| Formula | Symmetry | System | Functional | Remark | Result |
|---|---|---|---|---|---|
| amorphous Ga-Zn oxide (Ga:Zn = 1:1) | - | O atom (bonded to 2 Ga and 1 Zn; 2.59 Å from the defect) at interstitial H (charge -1; as H on metal; nearest metals Zn at 1.7 Å, Zn at 1.8 Å, Ga at 2.5 Å, Zn at 3.1 Å and Ga at 3.3 Å) | r²SCAN | such values missed their lab check; a learned potential made the glass; usually not the lowest form at this charge | electric quadrupole coupling constant C_Q of the O-17 nucleus 5.78 MHz; asymmetry parameter of the nuclear quadrupole interaction 0.72 |
| gaseous CrI3 | - | name: chromium triiodide | binary-encounter-Bethe (BEB) theory on Hartree-Fock orbitals with an ωB97M-V threshold | not checked against measurements; its ionization threshold is unsure; Hartree-Fock's electronic state may differ from DFT's | total electron-impact ionization cross section Q_ion(70 eV) 17.8 Å²; total electron-impact ionization cross section Q_ion(100 eV) 16.5 Å²; total electron-impact ionization cross section Q_ion(200 eV) 12.3 Å²; total electron-impact ionization cross section Q_ion(500 eV) 6.93 Å²; total electron-impact ionization cross section Q_ion(1000 eV) 4.15 Å² |
| CH3CCHC on the Ni/Si-terminated (111) surface of NiSi | - | - | rev-vdW-DF2 | - | shortest adsorbate-to-substrate C–Si bond distance 1.85 Å; shortest adsorbate-to-substrate C–Ni bond distance 2.11 Å; max. C-C bond length (adsorbate) 1.50 Å; d_C–H of the adsorbed species 1.10 Å |
| tetragonal NbBe12 | I4/mmm | after r2SCAN structural relaxation | PBEsol + Boltzmann transport with a constant mean free path | not checked against measurements | transverse Lorentz-force magnetoresistance Δρ/ρ (mean over three axes, B × MFP = 100 T nm) 2.5 %; transverse Lorentz-force magnetoresistance Δρ/ρ (mean over three axes, B × MFP = 1000 T nm) 50 %; three-axis-averaged longitudinal orbital magnetoresistance at Bλ = 100 T·nm 1.3 %; three-axis-averaged longitudinal orbital magnetoresistance at Bλ = 1000 T·nm 25 % |
| amorphous In-Ga-Zn oxide (In:Ga:Zn = 4:2:3) | - | In atom (with a share of the trapped electrons; neighbours O at 2.06, 2.24 and 2.29 Å; H at 2.13 Å; nearest metal In at 2.75 Å; 1.7 Å from the defect) at an O vacancy holding one H (charge -1; as H on metal; the missing O was bonded to 3 In; nearest metals In at 1.7 Å, In at 2.1 Å, In at 2.3 Å, Ga at 3.0 Å and Zn at 3.1 Å) | r²SCAN | such values missed their lab check, which had only other elements; a learned potential made the glass; it may ionize in a larger cell; metals trap two of the electrons, and in HSE06 such forms are almost never as stable as charge +1 | ¹¹⁵In quadrupolar coupling constant C_Q -313 MHz; asymmetry parameter of the nuclear quadrupole interaction 0.58 |
| zinc-blende InP | - | P interstitial (P(i)), 0 charge state, S = 1/2, symmetry close to Cs | HSE | - | total net spin on indium atoms 0.09 electrons; total net spin on phosphorus atoms 0.91 electrons |
| dissociation of adsorbed CH3I into adsorbed CH3 and I on Cu(111) | - | - | optB88-vdW//rev-vdW-DF2 | not checked against measurements | reaction energy for separately adsorbed reactants and products -0.91 eV |
| dried amorphous SiO2 surface with strained, exposed Si and a free OH density of 1.4 nm⁻² | - | F atom (bonded to Si of the surface) of reacted SiF4 (split into F3Si (on O) and F (on Si)), areal coverage of 0.69 per square nanometer | PBEsol ΔSCF on r2SCAN+rVV10 geometries | not checked against measurements; one small patch, and a learned potential made the glass; the surface is metastable, as it has a lower form; other products may be lower | EB(F 1s) − EB(F 1s, F bonded to Si in SiF4 gas) -1.81 eV |
| interstitial O2 molecule in amorphous In-Ga-Zn oxide (In:Ga:Zn = 1:1:2) | - | at a void-edge site hosting molecular O2 (S = 1) at q = 0, neither O coordinated to a metal, EF = EC, O2 gas reference | HSE | a learned potential made the glass; not checked against measurements, and a related check on crystals missed; without dispersion; one site in one model | formation energy of the defect in the 0 charge state 0.94 eV; formation energy of the defect in the -1 charge state 0.30 eV |
| clean W(110) | - | MoOF4 adsorbed on a full inhibitor layer of aniline (bound by aniline → C6H6N* + ½ H2; 2.0 per nm²), surface cell area 1.48 nm², p = 10 Pa | transition-state theory on r2SCAN+rVV10 | not checked against measurements; with estimated vibrations | log10 of the equilibrium fractional coverage by the intact molecule at 400 °C, ignoring reactions 0.0 |
| isolated Tc⁰–W⁰ atom pair | - | head-on approach along the lowest potential curve found, at the stated c.m. energy | scalar-relativistic Hartree-Fock | not checked against measurements | r_min(E = 300 eV) 0.942 Å; r_min(E = 1000 eV) 0.714 Å; r_min(E = 3000 eV) 0.526 Å |
| Cl/Si(100)-(2×1) with Cl-Si-Si-Cl dimers | - | etch step (*Si)2(*SiCl)Si• + XeF2(g) → (*Si)2(*SiCl)SiF + XeF(g) (the dangling bond taking F from XeF2), cell area 1.18 nm² | HSE06-D3(BJ)//r2SCAN+rVV10 | this method missed its lab check on barriers; no saddle was found; semilocal DFT tends to lower or remove radicals' barriers | overall energy barrier (largest increase from any state to a subsequent one, including desorption) 0.21 eV |